Computed values

Q: What does r2SCAN+rVV10 give for Cs2OsO2Br4 in No. 139?
A: The shortest Os–O distance is 1.73 Å, the shortest Os–Br distance is 2.56 Å and the shortest Cs–Br distance is 3.66 Å.

Task: estimate the DFT-HSE06 result for 2H delafossite AuAlO2.
Answer: calculated bandgap 1.78 eV

Q: What does r2SCAN+rVV10 give for recoil-free γ-ray resonance absorption by tin-119 in Sn2PoS6 in No. 162?
A: The tin isomer shift referenced to SnO2 or CaSnO3 is 1.10 mm/s, the ΔE_Q(Sn) is -0.10 mm/s, the electric field gradient (EFG) V_zz at tin nuclei is 1.19 ×10²¹ V/m² and the (V_xx − V_yy)/V_zz at the Sn site is 0.00.

Task: estimate the DFT-r2SCAN result for Ti5Zn6In in Immm.
Answer: per-atom electron population of the occupied Ti(3d) states 3.2, occupied Ti 3d band center relative to the Fermi level -1.52 eV, per-atom electron population of the occupied Zn(3d) states 9.9, occupied Zn 3d band center relative to the Fermi level -7.43 eV, per-atom electron population of the occupied In(5s) states 1.4 and occupied In 5s band center relative to the Fermi level -6.51 eV

Task: estimate the r2SCAN+rVV10 result for Ag3Te2Cl in No. 2.
Answer: atomic volume 25.3 Å^3/atom

Q: What does r2SCAN shifted to the HSE06 gap give for Na2Hg2PoO6 in No. 12?
A: The direct absorption onset at α = 1 μm⁻¹ is 3.08 eV, the calculated absorption onset relative to the band gap is 0.33 eV, the direct absorption onset at α = 10 μm⁻¹ is 3.68 eV, the α at 589 nm (direct transitions only) is 0.00 per μm and the ideal PCE at 0.5 μm absorber thickness (direct transitions only) is 3.2 %.

Q: What does DFT-r2SCAN give for Rh2AuSn in Fm-3m?
A: The unscreened Drude ħω_p is 4.82 eV, the ħω of the lowest plasmon is 16.75 eV, the −ε_1/ε_2 at 633 nm is 0.27, the solar energy absorption of an opaque layer is 43 %, the visible light transmission (VLT) through a 10 nm film is 30 % and the average imaginary part of the interband relative permittivity (800–2500 nm) is 30.

Q: What does r2SCAN+U shifted to the HSE06 gap give for Li4FeAsO6 in C2?
A: The long-wavelength refractive index is 1.88, the high-frequency dielectric constant is 3.54, the refractive index at 589 nm is 1.92, the long-wavelength refractive-index anisotropy is 0.080, the birefringence at a wavelength of 589 nm is 0.092 and the Abbe value is 30.

Q: What does DFT-r2SCAN give for ordered Zr0.2Ti0.8Rh in No. 123?
A: The electric field gradient (EFG) V_zz at zirconium nuclei is -7.12 ×10²¹ V/m², the (V_xx − V_yy)/V_zz at the Zr site is 0.00, the magnitude of the Zr quadrupole coupling constant is 30.3 MHz and the highest zero-field quadrupole resonance frequency of the Zr nuclei is 9.09 MHz.

Q: What does DFT-r2SCAN give for Pd8Pt2Sn in No. 12?
A: The average QTAIM atomic volume of Pd is 15.0 Å^3, the average QTAIM atomic volume of Pt is 16.9 Å^3 and the average QTAIM atomic volume of Sn is 14.7 Å^3.

Q: What does DFT-HSE06 give for Ca2Cu2ZrS5 in No. 12?
A: The calculated smallest direct gap is 1.05 eV and the calculated band gap with SOC is 0.85 eV.

Q: What does DFT-r2SCAN give for YSc5Rh6 in No. 65 (remark: metallic, and in good metals electrons carry most of the heat)?
A: The ratio of bulk modulus to shear modulus is 2.63, the longitudinal wave velocity is 5.35 km s⁻¹, the speed of sound (transverse waves) is 2.69 km s⁻¹, the mean acoustic wave velocity is 3.01 km s⁻¹, the Debye temperature (Θ_D) is 348 K and the minimum lattice thermal conductivity κ_min is 0.90 W/m·K.